Computed values

According to PBEsol ΔSCF on r2SCAN+rVV10 geometries, a C atom (in a molecule with no bond to the surface; bonded to H, O and C) of intact adsorbed benzaldehyde on trimethylsilylated α-cristobalite SiO₂(101) (2.4 OSiMe3/nm², 2.4 OH/nm²) (coverage 0.61 per nm²) (remark: not checked against measurements; one of several forms of this termination; at best metastable, as a reacted form is lower; less sure, as electrons probably drifted into a level that the hole pulls down) has a core-level C 1s binding-energy shift (relative to C bonded to H, O and C in gaseous benzaldehyde) of -0.70 eV.
At the r2SCAN ΔSCF on r2SCAN+rVV10 geometries level, a C atom (bonded to 3 H and N; one of 2 alike) of intact adsorbed HNMe2 on bare monoclinic HfO2(-111) (coverage 0.76 per nm²) (remark: not checked against measurements) shows a C 1s XPS chemical shift relative to C bonded to 3 H and N in gaseous dimethylamine (HNMe2) of -0.08 eV, an initial-state part of the C 1s shift (relative to C bonded to 3 H and N in gaseous HNMe2) of 1.18 eV and a final-state (screening) part of the C 1s shift (relative to C bonded to 3 H and N in gaseous HNMe2) of -1.26 eV.